Simulation summary

Compound	Space group	System	Functional	Mean outward relaxation of the nearest neighbours around the defect [Å]	Maximum host-atom displacement [Å]
Mo₃N₂W	P-4m2	neutral Mo antisite on the W site, 24-atom simulation cell	r²SCAN	0.073	0.223
Ba₂Cu₂SSe₂	C2/m	neutral S antisite on the Se site, 28-atom simulation cell	HSE	-0.111	0.132
Ge₄Si₉Sn	R3m	neutral Ge antisite on the Si site (site 8 of 9), 42-atom simulation cell	r²SCAN	0.038	0.047
Ba₃Fe₂HfO₉	P-3m1	neutral Fe monovacancy, 30-atom simulation cell	r²SCAN	0.231	0.297
CdMgSe₃Zn	P3m1	neutral Mg monovacancy, 54-atom simulation cell	r²SCAN	-0.074	0.130
AlFe₆Ga₂	C2/m	neutral Al antisite on the Fe site (next to 1 Al, 9 Fe and 4 Ga), 27-atom simulation cell	r²SCAN	0.020	0.078
Al4AsSb3	I-42m	neutral Sb vacancy (site 2 of 3), 32-atom cell	r²SCAN	-0.301	0.429
Cu₂LuSi₂	I4/mmm	neutral Cu antisite on the Si site, 25-atom simulation cell	r²SCAN	0.016	0.040